Computed values

Formula; Symmetry; Theory; Formation energy from the elements [eV per atom]
rhombohedral Ir₃Te₈; -; DFT-r2SCAN; -0.3
Rb₃La₂AuS₄; P2₁/c, monoclinic; r2SCANh; -1.8